Simulation summary

Calculations on orthorhombic Ni4AgCu (Amm2, orthorhombic) with EAM (force field) yield a bulk modulus K of 123 GPa.
Calculations on tetragonal GeTe3 (P4/mmm, tetragonal) with DFT (PBEsol) yield a bulk modulus K of 57 GPa.